{"compound": "Tl4As2O7", "space_group": "P-3m1, no. 164", "method": "r²SCAN+rVV10", "K0 [GPa]": 44}
{"compound": "Ba2OTe", "space_group": "P4/nmm, no. 129", "method": "Boltzmann equation in r²SCAN", "relative coherence contribution to the lattice thermal conductivity at 300 K (BTE, r2SCAN) [%]": 5.25, "max/min LTC anisotropy at 300 K (DFT-r2SCAN + BTE)": 2.27, "lowest directional κL at 300 K (r2SCAN) [W m-1 K-1]": 1.39, "mean relative spectral width of the phonon modes at 300 K from Boltzmann transport theory at the r²SCAN level [%]": 3.16, "average lattice thermal conductivity at 300 K from the Boltzmann transport equation with r2SCAN [W m-1 K-1]": 2.55}
{"compound": "Co3Ga2Ge", "space_group": "Cmmm, no. 65", "method": "r²SCAN", "√⟨v_F²⟩ [10⁵ m/s]": 6.30, "unscreened plasma frequency along a [eV]": 5.73, "ħω_p,b [eV]": 5.17, "ħω_p,c [eV]": 5.62}
{"compound": "rock salt YSb", "method": "r²SCAN", "density [g/cm³]": 5.85, "energy relative to the most stable decomposition products [meV atom⁻¹]": -309, "DOS(EF) [per eV per atom]": 0.11, "expt.": "density = 5.97 g/cm³ (cubic)"}
{"compound": "Hf2B3", "space_group": "Cmcm, no. 63", "method": "r²SCAN", "mean atomic volume [Å³/atom]": 11.1}
{"compound": "Ti2MoB6", "space_group": "P6/mmm, no. 191", "method": "r²SCAN", "E_form [eV/atom]": -0.87}
{"compound": "Sr2CaP2", "space_group": "Cmc2_1, no. 36", "method": "HSE", "calculated bandgap [eV]": 2.10}
{"compound": "ThFe4Co(30-31)", "space_group": "P-6m2, no. 187", "method": "r²SCAN", "γ_surf [J/m²]": 2.04}
{"compound": "Mg4Nb2O9", "space_group": "P-3c1", "method": "a learned potential, quasi-harmonic to first order, on a structure that the potential relaxed and DFT didn't", "average linear thermal expansion coefficient at 300 K (machine-learning potential) [×10⁻⁶ K⁻¹]": 8.3, "linear thermal expansivity α averaged over 300–1000 K with a machine-learned force field [×10⁻⁶ K⁻¹]": 10.1, "mean Grüneisen constant at 300 K using a machine-learned force field": 1.38, "thermal pressure coefficient αK_T at 300 K (MLIP) [MPa/K]": 3.92, "axial thermal expansivity along a at T = 300 K using a machine-learned force field [×10⁻⁶ K⁻¹]": 7.7, "linear thermal expansion coefficient along the b axis at 300 K from a machine-learned potential [×10⁻⁶ K⁻¹]": 7.7}
{"compound": "Nb2O5", "space_group": "C2", "system": "(010) surface", "method": "r²SCAN", "remark": "perhaps lowered by a distortion", "γ_surf [J/m²]": 0.77}
{"compound": "BaCdO2", "space_group": "Pnma, no. 62", "method": "r²SCAN", "shear modulus [GPa]": 40, "Young's modulus [GPa]": 105}
{"compound": "SnAsTe3", "space_group": "R3m, no. 160", "method": "optB88-vdW", "calculated bandgap [eV]": 0.00}
{"compound": "Dy2PdGa3", "space_group": "Cm, no. 8", "method": "r²SCAN", "remark": "4f moments left out", "net magnetic moment μ [Bohr magnetons per atom]": 0.00}
{"compound": "La10Sn4O3", "space_group": "I4/mmm, no. 139", "method": "r²SCAN+rVV10", "shear modulus [GPa]": 34, "Young's modulus [GPa]": 87}
{"compound": "La3BiO6", "space_group": "Cmcm, no. 63", "system": "temperature: 300", "method": "r²SCAN", "largest principal value of the r2SCAN BTE lattice thermal conductivity tensor at 300 K [W m-1 K-1]": 5.73, "mean κ_lat at 300 K with no phonon–isotope scattering (r2SCAN phonon BTE) [W m-1 K-1]": 4.04, "Γ_4ph/Γ_total of heat-carrying phonons at 300 K (r2SCAN, BTE) [%]": 4.1, "phonon mean free path at 50% cumulative lattice thermal conductivity at 300 K (BTE, r2SCAN) [nm]": 48.2, "κ_lat along the a axis at 300 K from the phonon Boltzmann equation in r2SCAN [W m-1 K-1]": 3.98, "lattice thermal cond. κ_latt ∥ b (T = 300 K, r2SCAN, Boltzmann eq.) [W m-1 K-1]": 2.41}
{"compound": "CaTiF5", "space_group": "C2/c, no. 15", "method": "Boltzmann equation in the hybrid HSE06", "remark": "without scattering by spins", "highest-to-lowest directional ratio of lattice thermal conductivity κl at 300 K obtained by solving the BTE with HSE06": 1.79, "HSE06-BTE phonon thermal conductivity at 300 K, minimised over all directions [W m-1 K-1]": 2.36, "κl,avg (HSE06, T = 300 K) [W m-1 K-1]": 3.16}
{"compound": "defect chalcopyrite ZnAl2Te4", "system": "temperature: 300", "method": "Boltzmann equation in PET-MAD, on a structure that the potential relaxed and DFT didn't", "average lattice thermal conductivity at 300 K from the Boltzmann transport equation with a machine-learned potential [W m-1 K-1]": 6.66, "MLIP-BTE lattice thermal conductivity κL in the best-conducting direction at 300 K [W m-1 K-1]": 7.10, "Boltzmann-transport lattice thermal conductivity κl along the poorest-conducting direction at 300 K from a machine-learned force field [W m-1 K-1]": 6.43, "max-to-min anisotropy ratio of the phonon thermal conductivity at 300 K from BTE calculations with a machine-learned force field": 1.10, "MLIP-BTE average κ_lat at 300 K with no isotope scattering [W m-1 K-1]": 6.89, "MLIP-BTE average phonon linewidth normalized by frequency at 300 K [%]": 0.70}
{"compound": "Nd4Zn3Ga", "space_group": "R-3m, no. 166", "method": "r²SCAN", "remark": "4f moments left out", "net magnetic moment μ [Bohr magnetons per atom]": 0.00}
{"compound": "SnP", "space_group": "I4mm", "method": "r²SCAN+rVV10", "K0 [GPa]": 69}
{"compound": "RbGeB3O7", "space_group": "Pna2_1, no. 33", "method": "HSE", "largest eigenvalue of the κl tensor at 300 K (HSE06 + BTE) [W m-1 K-1]": 1.50}
{"compound": "inverse trirutile Cr2WO6", "space_group": "P42/mnm", "system": "temperature: 900", "method": "Boltzmann equation in r²SCAN+U", "mean fractional linewidth ⟨Γ/ω⟩ at T = 900 K from the r2SCAN+U phonon Boltzmann equation [%]": 3.43, "wave-like tunneling fraction of the lattice thermal conductivity at 900 K from the Boltzmann transport equation with r2SCAN+U [%]": 9.44}
{"compound": "PtPb2(100)", "space_group": "Fm-3m, no. 225", "method": "r²SCAN", "workfunction [eV]": 4.41}
{"compound": "Sr2MnO4", "space_group": "I4/mmm, no. 139", "method": "r²SCAN", "max. atomic moment [μ_B]": 2.43, "μ_0M_s [T]": 0.00, "min(E_non-FM) − EFM [meV per magnetic atom]": -70, "expt.": "ordered moment = 2.42 μB (K2NiF4 type, for Mn, along c, neutron diffraction)"}
{"compound": "RuRhGa2", "space_group": "Fm-3m, no. 225", "method": "r²SCAN", "mean atomic volume [Å³/atom]": 13.4}